Calculated properties

Sc2S3(001)/MgTe2(110) by r2SCAN+rVV10 -> work of separation 0.41 J/m², shortest distance across 2.59 Å, interface dipole -0.75 eV
Lu3Si5 on Si(001), with segregated Cl by r2SCAN with HSE06 band edges (remark: this method failed its lab check) -> electron barrier 0.01 eV, hole barrier 1.10 eV
YScO3(110)/single-layer MoS2 by r2SCAN+rVV10 (remark: an idealized interface; this method failed its lab check) -> inverse interface capacitance with frozen ions 8.6 m²/F, added equivalent oxide thickness with frozen ions 3.0 Å
junction between Ga0.0625In0.9375P and In0.75Al0.25As0.9375P0.0625 (substrate: InP(110)) by HSE06 + spin-orbit coupling -> electron barrier from the first layer into the second -0.027 eV, hole barrier from the first layer into the second -0.367 eV, calculated first layer's gap 1.351 eV, calculated second layer's gap 0.957 eV